First-principles data

Formula, Symmetry, System, Method, Result
intermetallic V6GaNi, "P-4m2, #115", superlattice with 2/2 periodicity, MS-B86bl, D(E) averaged from about 0.4 eV below to about 0.4 eV above EF 1.212 states/eV per atom
B2 PtAl, Pm-3m, -, LDA+SOC, D(E) averaged from about 0.4 eV below to about 0.4 eV above EF 0.349 states/eV per atom
kotulskite (PdTe), P63/mmc, -, SCAN, D(E) averaged from about 0.4 eV below to about 0.4 eV above EF 0.489 states/eV per atom
intermetallic La2MnRh2, "Immm, #71", -, DFT-PBEsol, D(E) averaged from about 0.4 eV below to about 0.4 eV above EF 0.846 states/eV per atom; spin polarisation of the electronic states near the Fermi level -28.25 %; maximum spin magnetic moment on a single atom 3.350 μB
NiPtSi (nickel platinum silicide), "P4/nmm, #129", -, LAK, D(E) averaged from about 0.4 eV below to about 0.4 eV above EF 0.157 states/eV per atom
Y2Pt2NiPdIn2, "P3m1, #156", superlattice with 2/2 periodicity, DFT-HSE06, D(E) averaged from about 0.4 eV below to about 0.4 eV above EF 0.455 states/eV per atom
intermetallic Fe3Pt4Ni, "I4/mmm, #139", -, DFT-PBEsol, "D(E) averaged from about 0.4 eV below to about 0.4 eV above EF 0.907 states/eV per atom; spin polarisation of the electronic states near the Fermi level -34.67 %; maximum spin magnetic moment on a single atom 3.065 μB; magnetocrystalline anisotropy energy (MAE, easy axis positive) 0.989 meV/atom; MAE per unit volume (positive for easy-axis anisotropy) 11.93 MJ/m³; orbital part of the moment on the most strongly magnetic element 0.073 μB"
Ru3AsP, "P-3m1, #164", superlattice with 2/2 periodicity, DFT (LDA), D(E) averaged from about 0.4 eV below to about 0.4 eV above EF 0.654 states/eV per atom